We ran DD-PBE0 on r2SCAN+rVV10 geometries on perovskite-type SrTiO3 in which lanthanum replaces 1 of the strontium atoms and aluminum replaces 1 of the titanium atoms in 4 formula units (lowest arrangement found, (110) film clamped to the lattice of SrRuO3, space group P1) (remark: not checked against measurements; for one orientation of the dopants; its symmetry isn't settled) and found that its calculated band gap is 3.52 eV.
When polar orthorhombic (Pca2_1) Hf0.5Zr0.5O2, Al on 3.12% of cation sites, Ga on 3.12% of cation sites, compensating O vacancies on 1.56% of O sites (stress-free, one quasi-random Hf15Zr15AlGaO63 cell, lowest unconstrained path found for polarization reversal in 32 formula units) is calculated with DFT (LDA) (remark: not checked against measurements), the switching barrier is 32.1 meV per formula unit.